{"formula": "MgAg₂Te₂", "sg": "P3̄m1", "xc": "r²SCAN+rVV10", "crystal density [g/cm3]": 6.63, "energy relative to the most stable decomposition products [meV per atom]": 41, "cohesive energy (E_coh) [eV per atom]": 3.05}
{"formula": "YTe₂S", "sg": "Cmcm", "xc": "r²SCAN+D4", "crystal density [g/cm3]": 5.80, "energy relative to the most stable decomposition products [meV per atom]": 94, "density of states at the Fermi energy [per eV per atom]": 0.15}
{"formula": "zinc blende MgS", "xc": "r²SCAN+rVV10", "crystal density [g/cm3]": 2.09, "energy relative to the most stable decomposition products [meV per atom]": 56, "cohesive energy (E_coh) [eV per atom]": 4.08, "measured": "MgS (Fm-3m): cohesive energy = 739 kJ/mol (heats of formation); MgS (cubic, Fm-3m): density = 2.68 g/cm³ (298 K)"}
{"formula": "NbCr₂O₈", "sg": "C2/m", "xc": "r²SCAN+rVV10", "crystal density [g/cm3]": 3.61, "energy relative to the most stable decomposition products [meV per atom]": 52, "cohesive energy (E_coh) [eV per atom]": 5.48, "density of states at the Fermi energy [per eV per atom]": 0.18}
{"formula": "Sn₇CrO₁₆", "sg": "C2", "xc": "r²SCANh", "crystal density [g/cm3]": 6.90, "energy relative to the most stable decomposition products [meV per atom]": 44}
{"formula": "Ti₁₆Hf₁₆C₃₂O", "sg": "Cm", "case": "spin-unpolarized", "xc": "r²SCAN", "crystal density [g/cm3]": 9.10, "cohesive energy (E_coh) [eV per atom]": 7.51, "density of states at the Fermi energy [per eV per atom]": 0.155}
{"formula": "Ga₃Ag₃Mg₂", "sg": "Pmmm", "xc": "r²SCAN", "crystal density [g/cm3]": 6.95, "energy relative to the most stable decomposition products [meV per atom]": 41, "cohesive energy (E_coh) [eV per atom]": 2.65, "density of states at the Fermi energy [per eV per atom]": 0.29}
{"formula": "perovskite RhSrO₃", "sg": "Pnma", "xc": "r²SCAN", "crystal density [g/cm3]": 6.53, "energy relative to the most stable decomposition products [meV per atom]": 19, "cohesive energy (E_coh) [eV per atom]": 4.99, "density of states at the Fermi energy [per eV per atom]": 0.41}
{"formula": "GaNa₃S₃", "sg": "P2₁/c", "xc": "r²SCAN", "crystal density [g/cm3]": 2.49, "energy relative to the most stable decomposition products [meV per atom]": -2, "cohesive energy (E_coh) [eV per atom]": 3.36}
{"formula": "TiGe", "sg": "Fm3̄m", "xc": "r²SCAN", "crystal density [g/cm3]": 5.78, "cohesive energy (E_coh) [eV per atom]": 4.82, "density of states at the Fermi energy [per eV per atom]": 0.226, "measured": "TiGe (orthorhombic, Pmm2): density = 5.86 g/cm³"}
{"formula": "Dy2InTe", "sg": "Cmcm", "xc": "r²SCAN+rVV10", "crystal density [g/cm3]": 8.44, "energy relative to the most stable decomposition products [meV per atom]": -24, "density of states at the Fermi energy [per eV per atom]": 0.45}
{"formula": "VMg₂N₃", "sg": "Cmc2₁", "xc": "r²SCAN+rVV10", "crystal density [g/cm3]": 3.29, "energy relative to the most stable decomposition products [meV per atom]": -100, "cohesive energy (E_coh) [eV per atom]": 5.02}
{"formula": "CaPd4As2", "sg": "P42/mnm", "xc": "r²SCAN", "crystal density [g/cm3]": 8.43, "energy relative to the most stable decomposition products [meV per atom]": -6, "cohesive energy (E_coh) [eV per atom]": 4.16, "density of states at the Fermi energy [per eV per atom]": 0.47}
{"formula": "MgCu2-type W₂Zr", "xc": "r²SCAN+rVV10", "crystal density [g/cm3]": 13.82, "energy relative to the most stable decomposition products [meV per atom]": -122, "cohesive energy (E_coh) [eV per atom]": 7.71, "density of states at the Fermi energy [per eV per atom]": 0.39, "measured": "density = 14.31 g/cm³ (Cu2Mg type)"}
{"formula": "AgAl5O8", "sg": "F-43m", "xc": "r²SCAN+rVV10", "crystal density [g/cm3]": 4.51, "energy relative to the most stable decomposition products [meV per atom]": 225, "cohesive energy (E_coh) [eV per atom]": 6.01}
{"formula": "PbCo₂Zr₂", "sg": "Cmmm", "xc": "r²SCAN", "crystal density [g/cm3]": 9.22, "energy relative to the most stable decomposition products [meV per atom]": 36, "cohesive energy (E_coh) [eV per atom]": 4.99, "density of states at the Fermi energy [per eV per atom]": 0.65}
{"formula": "Al₅Fe₉La₆", "sg": "I4/mcm", "xc": "r²SCAN", "crystal density [g/cm3]": 5.90, "energy relative to the most stable decomposition products [meV per atom]": 35, "cohesive energy (E_coh) [eV per atom]": 4.38, "density of states at the Fermi energy [per eV per atom]": 0.87}
{"formula": "NiSb₂O₄", "sg": "P4₂/mbc", "xc": "r²SCAN+U", "crystal density [g/cm3]": 5.75, "energy relative to the most stable decomposition products [meV per atom]": -28}
{"formula": "V₂SrO₅", "sg": "Pmmn", "xc": "r²SCAN+rVV10", "crystal density [g/cm3]": 4.32, "energy relative to the most stable decomposition products [meV per atom]": 17, "cohesive energy (E_coh) [eV per atom]": 6.19}
{"formula": "Al₂Pd₂MgLi", "sg": "Pmc2₁", "xc": "r²SCAN", "crystal density [g/cm3]": 5.45, "energy relative to the most stable decomposition products [meV per atom]": 84, "cohesive energy (E_coh) [eV per atom]": 3.73, "density of states at the Fermi energy [per eV per atom]": 0.30}
{"formula": "Hg3Cd2", "sg": "Fdd2", "xc": "r²SCAN", "crystal density [g/cm3]": 11.01, "energy relative to the most stable decomposition products [meV per atom]": 14, "cohesive energy (E_coh) [eV per atom]": 0.69, "density of states at the Fermi energy [per eV per atom]": 0.31}
{"formula": "SnCa₃Se₄", "sg": "P4/mmm", "xc": "r²SCAN+rVV10", "crystal density [g/cm3]": 4.40, "energy relative to the most stable decomposition products [meV per atom]": 22, "cohesive energy (E_coh) [eV per atom]": 4.47}
{"formula": "NdPr₂Si₂", "sg": "P4/mbm", "xc": "r²SCAN", "crystal density [g/cm3]": 5.94, "energy relative to the most stable decomposition products [meV per atom]": -3, "density of states at the Fermi energy [per eV per atom]": 0.67}
{"formula": "InTi₂N MAX phase", "xc": "r²SCAN", "crystal density [g/cm3]": 6.52, "energy relative to the most stable decomposition products [meV per atom]": -52, "cohesive energy (E_coh) [eV per atom]": 5.35, "density of states at the Fermi energy [per eV per atom]": 0.54, "measured": "density = 6.54 g/cm³ (theoretical density from lattice parameters)"}
{"formula": "rock salt BaTe", "xc": "r²SCAN", "crystal density [g/cm3]": 4.99, "energy relative to the most stable decomposition products [meV per atom]": -311, "cohesive energy (E_coh) [eV per atom]": 4.27, "measured": "density = 5.13 g/cm³ (298 K), cohesive energy = 707 kJ/mol (heats of formation)"}
{"formula": "Ga2MoO6", "sg": "P42/mnm", "xc": "r²SCAN+rVV10", "crystal density [g/cm3]": 5.97, "energy relative to the most stable decomposition products [meV per atom]": 53, "cohesive energy (E_coh) [eV per atom]": 5.31}
{"formula": "Ag₃Sb₄Te₈", "sg": "C2/m", "xc": "r²SCAN+rVV10", "crystal density [g/cm3]": 6.97, "energy relative to the most stable decomposition products [meV per atom]": 45, "cohesive energy (E_coh) [eV per atom]": 2.78, "density of states at the Fermi energy [per eV per atom]": 0.45}
{"formula": "In₃Pd₂Y₃", "sg": "P6̄2m", "xc": "r²SCAN", "crystal density [g/cm3]": 7.32, "energy relative to the most stable decomposition products [meV per atom]": 26, "cohesive energy (E_coh) [eV per atom]": 4.29, "density of states at the Fermi energy [per eV per atom]": 0.53}
{"formula": "ordered Mg₀.₅Zn₀.₅O", "sg": "I4₁/amd", "xc": "r²SCAN", "crystal density [g/cm3]": 5.31, "energy relative to the most stable decomposition products [meV per atom]": 46, "cohesive energy (E_coh) [eV per atom]": 4.47}
{"formula": "PbAgY", "sg": "P6̄2m", "xc": "r²SCAN", "crystal density [g/cm3]": 9.09, "energy relative to the most stable decomposition products [meV per atom]": 20, "cohesive energy (E_coh) [eV per atom]": 3.77, "density of states at the Fermi energy [per eV per atom]": 0.13}
{"formula": "Mg16TiAl12", "sg": "I-43m", "xc": "r²SCAN", "crystal density [g/cm3]": 2.25, "energy relative to the most stable decomposition products [meV per atom]": 49, "cohesive energy (E_coh) [eV per atom]": 2.62, "density of states at the Fermi energy [per eV per atom]": 0.46}
{"formula": "Ba₇PbO₁₆", "sg": "I4mm", "xc": "PBE0", "crystal density [g/cm3]": 5.97, "energy relative to the most stable decomposition products [meV per atom]": 70}